Computed values

Within DFT (PBE), zinc blende MgS is found to have a νH of 0.341, a polycrystalline longitudinal sound velocity of 6.359 km/s, a transverse acoustic velocity vT in polycrystalline form of 3.126 km/s and a Debye temperature from elastic constants of 366.9 K. Within DFT (PBEsol), rhombohedral GeN2Zn (R3m) (uniaxial strain ∥ [0001]: +2%, transverse dimensions constant) is found to have a strain energy Es of 4.222 meV atom⁻¹ and a uniaxial stress σ (positive in tension) of 6.018 GPa. trigonal C3Ge3Sn2 (P3m1) (at a pressure of 2 GPa) was studied in rev-vdW-DF2, where its calculated bandgap energy equals 0.0 eV. rhombohedral BeCd4Te5 (R3m) was studied in PET-MAD-S 1.6 (machine-learned potential), where its elastic stiffness coefficient c44 equals 11.67 GPa, its νH equals 0.346, its polycrystalline longitudinal sound velocity equals 3.242 km/s, its transverse acoustic velocity vT in polycrystalline form equals 1.572 km/s and its Debye temperature from elastic constants equals 164.6 K. Within DFT (PBEsol), monoclinic ordered Cd0.75Zn0.25S0.25Se0.75 (Cm) is found to have a hole effective mass mh* harmonically averaged over directions of 0.203 m₀. Within r²SCAN+D3(BJ), TaWS4 (P-6m2) (+3% biaxial strain in the (0001) plane, other dimensions held) is found to have a density of states within about 0.2 eV of the Fermi energy of 0.417 states/eV per atom, a strain energy Es of 29.19 meV atom⁻¹ and an avg. in-plane stress (+ = tension) of 7.929 GPa. Within PBEsol0, rhombohedral AlO3Y (R-3c) is found to have a calculated Eg (direct) of 7.481 eV. Cr6RuIrN2 (P4/mmm) was studied in DFT (PBE), where its lattice parameter a equals 3.808 Å, its length of lattice vector c equals 7.619 Å, its D_calc equals 9.518 g cm⁻³, its mean nearest-neighbour distance equals 2.061 Å, its shortest Ir nearest-neighbour distance equals 2.693 Å and its d_max from Ir to its first coordination shell equals 2.696 Å.